DFT results

crystal, symmetry, case, method, remark, result
intermetallic La₃Os, Pnma, "r2SCAN structure, axes c < a < b", LAK, -, v_F (Fermi-surface average) 1.94 ×10⁵ m/s
bare Mo(110), -, "reaction [C5H7O2]* + Mo(C6H6)2 → [C5H7O2]Mo(C6H6)* + C6H6 at a full inhibitor layer of acetylacetone (enol) (bound by Hacac → C5H7O2* + ½ H2; 3.3 per nm²), less one molecule per cell,, 1.54 nm² cell", rev-vdW-DF2//r2SCAN+rVV10, not checked against measurements; a structure isn't fully relaxed; other bonds change too, reaction energy from the separated reactants to the separated products -1.64 eV